Simulation summary

| crystal | symmetry | system | theory | remark | electron effective mass m* [m_0] |
|---|---|---|---|---|---|
| PtSSe | P63mc | on the lattice of HfSSe | HSE06 | - | 0.34 |
| AlAg2BO4 | #82 | - | PBEsol | - | 0.37 |
| ZnN6 | #5 | -2% biaxial strain in the (001) plane | PBEsol | doubtful | 1.21 |
| C16H6Cl2N4 | P21/c | at 1 GPa | LDA | - | 1.72 |
| BST50 | #225 | - | r2SCAN | - | 0.62 |
| Al3CuP2Se2 | #115 | - | vdW-DF-cx | - | 0.40 |
| RbZn2Br5 | C2 | - | HSE06 | - | 0.38 |
| CuAsN2 | #122 | - | HSE06 | - | 0.24 |
| PbSnAlLiO6 | #146 | - | PBEsol | - | 0.30 |
| CaSrO2 | #166 | +2% biaxial strain in the (0001) plane, other dimensions held | PBEsol | - | 0.53 |
| N2O | Pnma | at 2 GPa | r2SCAN+D3(BJ) | - | 1.83 |
| Ga2S3 | I41md | - | PBEsol+D3 | - | 0.30 |
| Ga2In2GeO8 | #12 | -3% biaxial strain in the (001) plane, other dimensions held | PBEsol | - | 0.26 |
| Al2GaYN4 | #12 | - | HSE06 | - | 0.45 |
| Mg5PbSe4Te2 | #156 | - | HSE06 | - | 0.86 |
| germanium disulfide | #14 | - | PBEsol | - | 1.72 |
| GaInAl4P4As2 | #8 | +4.5% uniaxial strain along [001] | r2SCAN | - | 0.35 |
| Pb2MgZnS4 | Pm | on the lattice of Pb2MgZnSe4 | r2SCAN | doubtful: a control may not isolate what it is meant to, or may not be quite as described | 0.53 |
| MoMg2O4 | #15 | - | r2SCAN | - | 1.36 |
| C28H22O2S4 | #14 | at 0.5 GPa | HSE06+D3(BJ) | doubtful: the cell isn't fully relaxed | 2.70 |
| Hf3Ba4O10 | #139 | - | mBJ | - | 0.58 |
| C3S2 | Cmce | - | r2SCAN | - | 1.36 |
| K2AcBiTe4 | P2/m | - | LAK | doubtful | 0.25 |
| KLiTeBr4Cl2 | C2 | - | HSE06 | - | 1.15 |
| Ga5CsS8 | #12 | - | r2SCAN | doubtful | 1.01 |
| LuZn2SbO6 | #12 | - | mBJ | - | 0.37 |
| Al4Ga4TeSe7 | #156 | +0.75% biaxial strain in the (0001) plane | rev-vdW-DF2 | - | 0.13 |
| AlGa6PSb6 | #44 | -2% biaxial strain in the (001) plane | r2SCAN | doubtful | 0.15 |
| Sn3TiSe8 | #164 | - | r2SCAN+rVV10 | doubtful: the gap is so narrow that the bands may be inverted | 0.73 |
| C6H6BrN | P21/m | at 1.5 GPa | r2SCAN+rVV10 | doubtful | 3.06 |
| Ga2AgNaSe4 | #121 | - | r2SCAN | - | 0.15 |
| CsHI2 | I4/mcm | -1% uniaxial strain along [100] | HSE06 | - | 0.66 |